First-principles data

compound	symmetry	case	theory	result
double perovskite Sr₂YOsO₆	-	-	r2SCAN	E_f -2.75 eV atom⁻¹
P2TeSe2	C2/m	(001) surface	r2SCAN+rVV10	surface energy σ 0.21 J/m2
Al2CS	P-3m1	temperature: 300, mass of: C, mass: 72.6	Boltzmann equation in r2SCAN+rVV10, with C's mass set to 72.6	relative coherence contribution to the lattice thermal conductivity at 300 K (BTE, r2SCAN, one element's mass changed) 0.18 %; relative weight of four-phonon processes in the scattering of heat-conducting phonons at 300 K after changing the mass of one atomic species (r2SCAN Boltzmann transport) 2.5 %; mean free path above which phonons carry half of the heat at 300 K (Boltzmann transport equation, r²SCAN, altered mass for one element) 237.9 nm; r2SCAN phonon thermal conductivity in the a direction at 300 K from Boltzmann transport theory with one element's mass artificially altered 69.40 W m⁻¹ K⁻¹; κ_L along b at 300 K (r2SCAN, phonon BTE, modified mass for one element) 69.40 W m⁻¹ K⁻¹; κ_L along c at 300 K (r2SCAN BTE, mass of one atomic species changed) 3.23 W m⁻¹ K⁻¹
chalcopyrite CdGeP2	I-42d	-	r2SCAN+rVV10	maximum directional lattice thermal conductivity at 300 K from the Boltzmann transport equation with r2SCAN 14.13 W m⁻¹ K⁻¹
Sc2InSe	P63/mmc	-	linear response in r2SCAN	electron-phonon coupling constant 0.60
SrLaMnTaO₆	Pc, monoclinic	-	r2SCAN+U	rigidity modulus 66 GPa; elastic modulus (E) 172 GPa
VMo₃	Fm-3m, cubic	-	r2SCAN	calculated band gap 0.00 eV
Ga-jadeite (NaGaSi₂O₆)	-	-	r2SCAN for the defects, against the other code's G0W0 band edges	p-type pinning energy E_pin(p) − E_VBM(G₀W₀) 2.44 eV; n-type doping limit below the G0W0 CBM 1.53 eV